Calculated properties

Q: What does HSE12s give for GaIn4AsSb4 (Cm)?
A: The calculated VBM–CBM gap is 0.30 eV.

Q: What does SOGGA give for Ni3Cu2Zn3 (Immm) (-3% biaxial strain parallel to (001))?
A: The DOS near E_F (about ±0.2 eV) is 0.347 states/eV per atom.

Q: What does PET-OMat-S+D3(BJ) (machine-learned potential) give for Y2Si2O7 (P21/m) (-2% biaxial strain in the (001) plane)?
A: The E_strain is 7.470 meV/atom and the mean in-plane stress σ_∥ (positive = tensile) is -4.742 GPa.

Q: What does r2SCAN+D3(BJ) give for TiRh2Al5 (Cm) (-0.8% axial strain in the [001] direction)?
A: The atomic volume is 14.5 Å³/atom.

Q: What does PET-OMAD-S+D3(BJ) (machine-learned potential) give for HfW2Se8 (P-3m1) (remark: doubtful: it relaxed to a cell whose proportions differ from the given one's by over 8%; without LO-TO splitting)?
A: The ω_max(Γ) is 335 cm⁻¹.

Task: estimate the DFT-HSE06 result for Ca2PtO4 (Cmmm).
Answer: calculated minimum direct band gap 3.477 eV

Q: What does HSE06+D3(BJ) give for 1T-silicon ditelluride (+1.2% axial strain in the [1-100] direction)?
A: The calculated VBM–CBM gap is 0.00 eV.

Q: What does SG4 give for AgSbSe (Pnma) (-0.8% axial strain in the [001] direction)?
A: The atomic volume is 28.3 Å³/atom.